DFT results

## a free-standing (001) film of 6 cation layers cut from monoclinic (P21/c) HfO2, 2×1 cell, bare, doped with 1 Al for Hf and 1 interstitial H per 53 Å² cell, dopants in the outermost cation layer
r²SCAN on r²SCAN+rVV10 geometries results
remark: the same calculation in r2SCAN+rVV10 missed its lab check
segregation energy relative to the film center (negative = favorable): -2.252 eV per Al